Computed values

When CdHgS$_2$ (space group P2$_1$) is calculated with DFT (PBEsol), the energy relative to the Pna21 ordering is -0.334 meV atom⁻¹.